DFT results

| crystal | symmetry | system | theory | remark | result |
|---|---|---|---|---|---|
| CoSi2 | Fm-3m | antisite disorder, long-range order parameter 0.74, where 1 is ordered and 0 random, begun with parallel moments | r2SCAN on PBEsol geometries | not fully relaxed; this functional tends to overestimate metals' moments | mean absolute value of the on-site magnetic moments mi 0.13 μB; highest absolute value of the atom-resolved magnetic moments mi 1.94 μB |
| α-quartz SiO₂(0001) slab with a geminal hydroxyl coverage of 9.7 OH/nm² | - | ordered monolayer of the silanetriol C7H10O3Si (O-H* + R-Si(OH)3 → O-Si(OH)2R* + H2O, R = benzyl), coverage 3.25 molecules nm⁻², 2 per surface cell | rev-vdW-DF2 | this kind of calculation missed its lab check; such changes were mostly too negative; the silanes aren't cross-linked | vacuum level shift ΔE_vac on coating, excluding band bending -0.62 eV |